- InS, sheet, two layers, parallel, S over S: revPBE+D3(BJ) ionization energy 6.1 eV
- cuprous iodide, 2D sheet, parallel bilayer, I-on-I stacking: r2SCAN+D3(BJ) ionization energy 4.9 eV
- BiSbSeTe2, 2D sheet, 180°-twisted bilayer, Te-on-Bi stacking: PBE+D3(BJ) (remark: doubtful) ionization energy 5.5 eV
- molybdenum(IV) selenide, 2D sheet, parallel bilayer, Se-on-Se stacking: LDA ionization energy 5.5 eV